[LDA] monoclinic ordered Hf0.75Zr0.25S1.75Te0.25 (Pm), neutral S self-interstitial, relative to the pure elements, supercell of 24 atoms (remark: doubtful: it includes the strain energy of another functional's geometry): energy of formation = 0.15 eV
[PBEsol+D3] rhombohedral Al3PO7 (R3m), neutral vacancy on the Al sublattice, relative to the pure elements, supercell of 33 atoms (remark: doubtful: it includes the strain energy of another functional's geometry): energy of formation = 13.12 eV
[r2SCAN+SOC] TaVMo6 (P4/mmm), neutral V-on-Mo antisite (site 1 of 3), 32-atom cell, from the pure elements: energy of formation = -0.14 eV
[PET-OMat-S (machine-learned potential)] monoclinic ordered PtNi3Ge1.5Si2.5 (Pm), neutral vacancy on the Si sublattice (site 4 of 5), relative to the pure elements, supercell of 32 atoms: energy of formation = 1.83 eV
[HSE06] trigonal AlLiRb2H6 (P-3m1), neutral interstitial F atom, relative to the pure elements, supercell of 60 atoms (remark: doubtful: it includes the strain energy of another functional's geometry): energy of formation = -3.15 eV
[MACE-MPA-0 (machine-learned potential)] CdZnSeTe (I212121), neutral Te interstitial, 32-atom cell, from the pure elements: energy of formation = 1.81 eV
[SevenNet-0 (machine-learned potential)] Ga4Al4As7Sb (Cm), neutral Ga vacancy (site 2 of 4), 32-atom cell, from the pure elements: energy of formation = 2.04 eV
[MACE-MPA-0 (machine-learned potential)] orthorhombic Ga2Hf (Cmmm), neutral Hf-on-Ga antisite (site 3 of 3), 36-atom supercell, Hf-rich conditions: energy of formation = 0.15 eV
[rVV10] rhombohedral Bi2MgTe4 (R-3m), neutral vacancy on the Bi sublattice, relative to the pure elements, supercell of 28 atoms (remark: doubtful): energy of formation = 2.62 eV
[HSE06] tetragonal ordered Cd0.8Zn0.2Te (I-4), neutral Zn-on-Cd antisite, relative to the pure elements, supercell of 30 atoms (remark: doubtful: it includes the strain energy of another functional's geometry): energy of formation = -0.09 eV
[MACE-MPA-0 (machine-learned potential)] trigonal CaMg2PBi (P3m1), neutral Bi-on-P antisite, relative to the pure elements, supercell of 45 atoms: energy of formation = 0.98 eV
[PET-OMat-S (machine-learned potential)] SnTi2ZrSe8, neutral vacancy on the Ti sublattice in a sheet, relative to the pure elements, supercell of 24 atoms: energy of formation = 4.22 eV
[rVV10] Sb2SnSe5 (P1), neutral Se vacancy (site 2 of 5), 32-atom cell, from the pure elements: energy of formation = 0.86 eV
[HSE06] monoclinic Zn3Pd (C2/m), neutral vacancy on the Pd sublattice, 32-atom supercell, Pd-rich conditions (remark: doubtful: it includes the strain energy of another functional's geometry): energy of formation = 2.06 eV
[MACE-MPA-0 (machine-learned potential)] tetragonal MgLa2CBi (P4/mmm), neutral C-on-Bi antisite, relative to the pure elements, supercell of 40 atoms: energy of formation = 4.36 eV
[HSE06] rhombohedral SnGe12Si (R3m), neutral Sn-on-Ge antisite (site 1 of 12), relative to the pure elements, supercell of 42 atoms (remark: doubtful: it includes the strain energy of another functional's geometry): energy of formation = 0.69 eV
[r2SCAN] trigonal AlRuZr (P31m), neutral vacancy on the Zr sublattice, relative to the pure elements, supercell of 27 atoms: energy of formation = 3.82 eV
[PBEsol] orthorhombic ordered ZnS0.5Se0.375Te0.125 (Pmm2), neutral vacancy on the Zn sublattice (site 4 of 5), relative to the pure elements, supercell of 32 atoms (remark: doubtful): energy of formation = 3.36 eV
[r2SCAN+D4] rhombohedral Ga2CaAs2O7 (R32), neutral vacancy on the As sublattice, relative to the pure elements, supercell of 36 atoms: energy of formation = 7.95 eV
[PBEsol] gamma-brass In4Ag9, neutral vacancy on the Ag sublattice (site 5 of 6), 52-atom supercell, Ag-rich conditions (remark: doubtful): energy of formation = 0.53 eV
[PBEsol] trigonal TiCsO6I (P312), neutral interstitial Ar atom, relative to the pure elements, supercell of 27 atoms: energy of formation = 0.78 eV
[HSE06] AuCu3 (P63/mmc), neutral Au vacancy, 24-atom cell, Au-rich (remark: doubtful: it includes the strain energy of another functional's geometry): energy of formation = 1.27 eV
[PBEsol] Ti2AgCuAl2 (Amm2), neutral Ag vacancy (12-fold site), 36-atom cell, from the pure elements: energy of formation = 1.22 eV
[r2SCAN] C14 WBe2 (P63/mmc), neutral interstitial H atom, 36-atom supercell, Be-rich conditions: energy of formation = 0.65 eV
[rMS-RPBEl] tetragonal In2Pd5Sc (I4/mmm), neutral vacancy on the Sc sublattice, relative to the pure elements, supercell of 32 atoms (remark: doubtful: it includes the strain energy of another functional's geometry): energy of formation = 4.77 eV
[r2SCAN] hexagonal Ga3PdSr2 (P-6m2), neutral interstitial H atom, relative to the pure elements, supercell of 24 atoms: energy of formation = -0.30 eV
[r2SCAN+D3(BJ)-ATM] RaCdSbF (P4/nmm), neutral Sb-on-Cd antisite, 32-atom cell, from the pure elements (remark: doubtful): energy of formation = 1.92 eV
[PBEsol] orthorhombic Au4Pd3 (Immm), neutral vacancy on the Pd sublattice (next to 9 Au and 3 Pd), 35-atom supercell, Au-rich conditions: energy of formation = 0.85 eV
[PBEsol] rhombohedral Al3Ag4 (R3), neutral Ag-on-Al antisite, 28-atom supercell, Ag-rich conditions: energy of formation = -0.44 eV
[SOGGA] tetragonal CuCaAs (I41md), neutral Cu-on-As antisite, relative to the pure elements, supercell of 30 atoms (remark: doubtful: it includes the strain energy of another functional's geometry): energy of formation = 2.58 eV
[PET-OMat-S (machine-learned potential)] orthorhombic Zn3PdBa4 (Pmm2), neutral vacancy on the Zn sublattice (site 2 of 3), relative to the pure elements, supercell of 32 atoms: energy of formation = 0.67 eV
[r2SCAN] monoclinic InTl2RbBr4 (P2/m), neutral Tl-on-Br antisite (next to 1 In, 2 Rb and 3 Tl), relative to the pure elements, supercell of 32 atoms (remark: doubtful: it includes the strain energy of another functional's geometry): energy of formation = 4.39 eV